First-principles data

At the r2SCAN+rVV10 level, Pm-3n Nb3Te(110) on Fm-3m Au(111), fit 2 shows a work of separation of 4.07 J/m², a shortest distance across of 2.69 Å and a contact potential of -1.67 eV. According to r2SCAN+rVV10 with HSE06 band edges, monoclinic Nb2O5(100) deposited on cubic HfO2(110) has a valence offset (film less substrate) of -0.394 eV and a conduction offset (film less substrate) of -1.72 eV. At the r2SCAN+rVV10 with HSE06 band edges level, the HfNI/CdI2 vdW heterojunction (remark: this method failed a lab check: barrier for holes) shows a hole barrier from the lower sheet into the upper of -1.45 eV. At the r2SCAN+rVV10 with HSE06 band edges level, rutile IrO2(101)/tetragonal Ag4SiO4(110) (remark: this method failed a lab check: a barrier's change between two metals on one substrate) shows an electron barrier of 0.476 eV and a hole barrier of 1.32 eV. According to r2SCAN+rVV10 with HSE06 band edges, monoclinic Ni3Sn4(20-1)/orthorhombic BaSi2O5(100) (remark: this method failed a lab check: a barrier's change between two metals on one substrate) has an electron barrier of 2.86 eV and a hole barrier of 3.82 eV. According to r2SCAN+rVV10, the Sc2Si2O7(110)–W(110) interface (remark: this method failed a lab check: a work of adhesion's change between two substrates) has a work of separation of 1.30 J/m², a work of adhesion (at most twice the metal's surface energy) of 1.30 J/m² and a contact angle of 132 degrees. At the r2SCAN+rVV10 level, bcc Mo(111) on top of rhombohedral B(10-11), coincidence cell 2 (remark: this method failed a lab check: work of separation) shows a work of separation of 4.09 J/m². According to r2SCAN+rVV10, Fm-3m Al(110) on C2/c V2Se9(110) has a shortest distance across of 2.38 Å and an interface dipole of -0.678 eV.